Simulation summary

We ran PBEsol on the (100) face of FeB-type zirconium monosilicide (t_film = 6.9 Å) and found that its workfunction is 2.78 eV. We ran PBE on the (100) face of aluminum antimonide (space group No. 119) (t_film = 8.2 Å) and found that its workfunction is 4.38 eV. As measured, AlSb (zincblende, F-43m) has a work function of 4.86 eV. When the (111) face of antifluorite sodium telluride (t_film = 8.4 Å) is calculated with HSE06@PBE, the EA is 1.73 eV. When Se substituting for Bi in zinc-blende GaBi (space group F-43m) (6.25% Se) is calculated with PBE, the cell parameter a is 6.432 Å, the average distance from the dopant site to its 4 nearest neighbors is 2.682 Å and the relative change in volume per atom is -1.019 %. When the (11-20) face of Ca1 Ga1 Ge1 H1 (space group No. 156) (t_film = 4.2 Å) is calculated with LDA, the EA is 3.61 eV. We ran PBEsol on V_Pd^{×} in Bi2 Pd3 S2 (space group No. 166) (28-atom host supercell, chemical potentials taken from the elemental phases) and found that its E_form is 0.21 eV. When Cu1 Ni1 Se2 (space group No. 156) is calculated with r2SCAN, the computed band gap E_g is 0.00 eV. When hafnium titanate (space group No. 12) is calculated with r2SCAN, the shortest nearest-neighbor distance is 1.814 Å.